{"formula": "calcium nitride(11-20) slab", "sg": "#164", "case": "thickness t = 5.8 Å", "xc": "HSEsol", "electron affinity χ [eV]": 2.17}
{"formula": "Ba4N2HBr(11-20) slab", "sg": "#166", "case": "thickness t = 10.0 Å", "xc": "DFT-PBEsol", "electron affinity χ [eV]": 1.38}
{"formula": "RhTeBr", "sg": "#156", "case": "freestanding sheet, number of layers: 1", "xc": "rVV10", "remark": "doubtful", "electron affinity χ [eV]": 4.07}
{"formula": "Ge6SiC(010) slab", "sg": "#8", "case": "thickness t = 3.8 Å", "xc": "HISS", "electron affinity χ [eV]": 4.19}
{"formula": "AuGaSe2", "sg": "P42/m", "case": "(101) surface, 8.8 Å film", "xc": "HSEsol", "electron affinity χ [eV]": 3.51}
{"formula": "Fr2PdBr6(111) slab", "sg": "#225", "case": "thickness t = 6.2 Å", "xc": "BEEF-vdW", "electron affinity χ [eV]": 5.09}
{"formula": "NaCuBrI(11-20) slab", "sg": "#156", "case": "thickness t = 10.8 Å", "xc": "DFT-r2SCAN", "electron affinity χ [eV]": 2.27}
{"formula": "Cu2HgGeS3Se", "sg": "Cm", "case": "(010) surface, 3.9 Å film", "xc": "HISS", "electron affinity χ [eV]": 4.22}
{"formula": "Pb4SnSe2Te3(010) slab", "sg": "#44", "case": "thickness t = 9.5 Å", "xc": "DFT-PBEsol", "electron affinity χ [eV]": 3.83}
{"formula": "Ge3Si6C(11-20) slab", "sg": "#160", "case": "thickness t = 3.7 Å", "xc": "DFT-r2SCAN", "electron affinity χ [eV]": 4.50}
{"formula": "ZrTiSnS6", "sg": "#146", "case": "freestanding sheet, number of layers: 1", "xc": "rVV10", "remark": "doubtful", "electron affinity χ [eV]": 6.08}
{"formula": "barium orthosilicate(010) slab", "sg": "#11", "case": "thickness t = 11.4 Å", "xc": "r2SCAN+D4", "electron affinity χ [eV]": 1.17}
{"formula": "InGa2As2Sb(100) slab", "sg": "#44", "case": "thickness t = 6.3 Å", "xc": "DFT-HSE06", "electron affinity χ [eV]": 4.39}
{"formula": "KPdH(100) slab", "sg": "#63", "case": "thickness t = 8.2 Å", "xc": "vdW-DF2", "electron affinity χ [eV]": 3.30}
{"formula": "thorium disulfide(110) slab", "sg": "#225", "case": "thickness t = 11.7 Å", "xc": "EV93", "electron affinity χ [eV]": 2.32}
{"formula": "SrBe2N2", "sg": "I4/mcm", "case": "(101) surface, 8.9 Å film", "xc": "optB86b-vdW", "electron affinity χ [eV]": 2.33}
{"formula": "aluminum selenide", "case": "slab model of the (110) surface, film thickness ~7 Å", "xc": "DFT-PBEsol", "electron affinity χ [eV]": 3.95}
{"formula": "Na3Sr2CaSb2Bi", "sg": "Amm2", "case": "(010) surface, 13.9 Å film", "xc": "DFT-HSE06", "electron affinity χ [eV]": 2.06}
{"formula": "IrAsTe(001) slab", "sg": "#14", "case": "thickness t = 9.3 Å", "xc": "DFT (LDA)", "electron affinity χ [eV]": 4.89}
{"formula": "SrMgSe2(10-10) slab", "sg": "#166", "case": "thickness t = 9.5 Å", "xc": "HISS", "remark": "doubtful: the cells may differ in a second way, such as a distortion that only some of them made, so their differences needn't come from the stated change", "electron affinity χ [eV]": 3.13}
{"formula": "Th2Al2C3(010) slab", "sg": "#58", "case": "thickness t = 5.8 Å", "xc": "DFT-HSE06", "electron affinity χ [eV]": 2.94}
{"formula": "MgB2S4", "sg": "I4/m", "case": "(101) surface, 12.3 Å film", "xc": "DFT-HSE06", "electron affinity χ [eV]": 3.39}
{"formula": "HgZn2S2Se", "sg": "R3m", "case": "(11-20) surface, 9.8 Å film", "xc": "HISS", "electron affinity χ [eV]": 3.84}
{"formula": "NiTa2F12", "sg": "#2", "case": "freestanding sheet, layer count 2", "xc": "LDA+U", "electron affinity χ [eV]": 5.11}
{"formula": "MgIn2As2(11-20) slab", "sg": "#194", "case": "thickness t = 8.1 Å", "xc": "DFT-r2SCAN", "electron affinity χ [eV]": 4.08}
{"formula": "Sr2SbSnP(010) slab", "sg": "#11", "case": "thickness t = 17.6 Å", "xc": "r2SCAN+SOC", "electron affinity χ [eV]": 3.44}
{"formula": "Ga3Al2N2Sb3(010) slab", "sg": "#8", "case": "thickness t = 5.7 Å", "xc": "DFT-HSE06", "electron affinity χ [eV]": 4.17}
{"formula": "Mo3Re2S10", "sg": "Cm", "case": "sheet, 2 layers", "xc": "DFT-r2SCAN", "electron affinity χ [eV]": 4.42}
{"formula": "imiterite (Ag2HgS2)", "sg": "P21/c", "case": "(010) surface, 3.9 Å film", "xc": "mTASK", "electron affinity χ [eV]": 2.67}
{"formula": "InAl4As3Sb2(010) slab", "sg": "#8", "case": "thickness t = 8.4 Å", "xc": "MS-B86bl", "electron affinity χ [eV]": 3.95}
{"formula": "Li2ZnSiS4", "sg": "I-4", "case": "(100) surface, 8.3 Å film", "xc": "DFT-r2SCAN", "electron affinity χ [eV]": 2.97}
{"formula": "Zn2GaNO2(100) slab", "sg": "#36", "case": "thickness t = 4.8 Å", "xc": "DFT-PBEsol", "electron affinity χ [eV]": 3.85}